First-principles data

With r2SCAN, we obtain for ZrPd9Al2 [P4/mmm] a nearest-neighbour Pd–Al distance of 2.69 Å, a shortest Pd–Pd bond length of 2.73 Å and a nearest-neighbour Zr–Pd distance of 2.79 Å.
With r2SCAN, we obtain for Pd9Au2Zn [P4/mmm] an average Bader volume of Pd of 15.2 Å3, an average Bader volume of Au of 17.2 Å3 and an average Bader volume of Zn of 11.1 Å3.
Calculations on YSc2Ga9 [P4/mmm] with r2SCAN yield an optical reflectivity R at 450 nm of 70 %, an optical reflectivity R at 550 nm of 71 %, an optical reflectivity R at 633 nm of 68 % and an optical reflectivity R at 650 nm of 68 %.
With r²SCAN+U+rVV10, we obtain for FeWCl5 [C2/c] an effective mass of holes normal to the (100) plane of 1.9 m_e and a hole eff. mass (c direction) of 4.6 m_e.
With r2SCAN, we obtain for RhCuZn2 [I4/mmm] a plasma frequency of 6.77 eV, an RMS Fermi velocity of 9.45 ×10⁵ m/s, a bulk resistivity × electron mean free path of 10.3 ×10⁻¹⁶ Ω m², a lowest Drude plasma frequency of 5.77 eV, a maximum plasma energy ħω_p of 8.42 eV and a resistivity–mean free path product along the best axis of 6.61 ×10⁻¹⁶ Ω m².
Calculations on C7H10FO7PS [P-1] with r²SCAN+rVV10 yield an EFG V_zz (F) of 27.3 ×10²¹ V/m² and a η_Q(F) of 0.20.
Calculations on Zn3Sn2O7 [Cmc21] with r²SCAN shifted to the HSE06 gap yield an index of refraction along a at a wavelength of 589 nm of 2.05, an index of refraction for b-polarized light (589 nm) of 2.04 and a n (E ∥ c, λ = 589 nm) of 2.06.
Calculations on Rh5Cu5B2 [F-43m] with r2SCAN yield a nearest-neighbour Rh–B distance of 2.13 Å and a shortest Cu–Cu bond length of 2.44 Å.